Compound	Functional	Free-carrier plasma frequency ωp [eV]
distorted rutile molybdenum(IV) oxide	r2SCAN, from the optical spectrum	2.45
purple gold (AuAl2)	r2SCAN, from the optical spectrum	7.72